Computed values

Formula; Space group; Case; Functional; Remark; Effective mass of electrons [m₀]
CuCo2As2O8; P-1; -; r2SCAN; -; 2.65
double perovskite Ca2AlTaO6; -; -; r²SCAN+rVV10; -; 1.41
WMoSSe3; No. 10; two-dimensional (2D) nanosheet, 2 monolayers; HISS; doubtful; 0.47
ZrSn3S7Se; No. 6; two-dimensional (2D) nanosheet, 2 monolayers; r²SCAN+D3(BJ); -; 0.37
TaOI2; No. 12; two-dimensional (2D) nanosheet, 2 monolayers; LDA; doubtful; 0.32
Bi4SnSiO10; No. 8; -; r2SCAN; -; 0.68
Ga5PAs4; No. 119; -; SCAN+rVV10; -; 0.05
Mn2GeBr6; C2/m; -; r²SCAN+rVV10; doubtful: differences from other cells or methods may come from unequal k-meshes, smearings or other settings; 1.46
RbCl2F; No. 123; -; WC; -; 0.45
HfZrS2Se2; No. 12; two-dimensional (2D) nanosheet, 3 monolayers; rVV10; -; 0.46
Zn3STeSe; No. 9; -; PBEsol; -; 0.11
Th4PNAs2O2; No. 6; -; PBEsol; -; 0.66
Ag2TeS2Se; No. 36; -; optB88-vdW; -; 1.17
Sc2In2GaN5; Immm; -; PBEsol; -; 0.14
La4SnPbO10; P2/m; -; r²SCAN+D3(BJ); -; 0.47
BeTl2GeTe4; I-42m; -; mTASK; -; 0.64
Al3InGa6P10; No. 1; -; HSE06; doubtful; 0.36
Zr2FePtAs2; No. 122; -; PBEsol; -; 0.37
CsLiCdO2; No. 2; -; PBEsol; doubtful: it relaxed to a cell whose proportions differ from the given one's by over 8%; 0.33
TiGa2F8; No. 12; -; PBEsol; doubtful; 2.85
CsRbNbVN4; F-43m; -; BEEF-vdW; -; 0.32
HfSn2S5Se; No. 8; -; r²SCAN+D3(BJ); -; 0.69
CoIr3Sb4P4; No. 1; -; PBEsol; -; 0.47
RbKSrCr2O8; No. 160; -; HSE06; -; 2.61
Sr3ZnTaNbO9; No. 156; -; SCAN+rVV10; -; 0.83
K2PdS2; No. 55; -; r2SCAN; -; 0.82
MgCdTe2; No. 122; -; SCAN+rVV10; -; 0.15
NiSe4S2F2; No. 8; -; rev-vdW-DF2; -; 1.06
Bi6Se4S2Te3; No. 2; -; r²SCAN+D3(BJ); -; 0.16
ZrMnIrGe; No. 216; -; r2SCAN; doubtful; 2.10
CsRbHOCl; No. 8; -; r²SCAN+D4; -; 0.43
Be2In4SiGeN8; Amm2; -; AM05; -; 0.17